Simulation summary

We ran HISS on Al3SrLiN4 in P-1, no. 2 (geometry: r2SCAN) and found that its calculated minimum vertical gap between the valence and conduction bands is 5.06 eV.
When In (I4/mmm) is measured, the bulk modulus is 39.3 GPa (298 K). We ran r²SCAN, Reuss's bound at 300 K on bct In and found that its incompressibility is 36 GPa.